Simulation summary

DFT (r2SCAN) run on GaN (P6_3mc, hexagonal), B4 phase, fixed isotropic pressure 8 GPa, tensile axis [0001], all other stresses relaxed, hydrostatic state as the reference for stress and strain finished: length of the most stretched Ga–N bond at 0% tensile strain = 1.931 Å, length of the most stretched Ga–N bond at 1% tensile strain = 1.938 Å, length of the most stretched Ga–N bond at 2.5% tensile strain = 1.953 Å, length of the most stretched Ga–N bond at 5% tensile strain = 1.982 Å, length of the most stretched Ga–N bond at 7.5% tensile strain = 2.017 Å, length of the most stretched Ga–N bond at 10% tensile strain = 2.062 Å
DFT (r2SCAN) run on AlN (P6_3mc, hexagonal), periodically ordered alloy containing 1 Ga_Al per 2 Al lattice sites, hexagonal wurtzite, P3m1-symmetric AlGaN2 cell with no net charge, containing pure Ga (0001) atomic layers, stretched along [0001], free of lateral and shear stress finished: length of the most stretched Ga–N bond at 12.5% tensile strain = 2.199 Å, length of the most stretched Ga–N bond at 15% tensile strain = 2.311 Å, length of the most stretched Ga–N bond at 16.2% tensile strain = 2.365 Å, length of the most stretched Ga–N bond at 17.5% tensile strain = 2.446 Å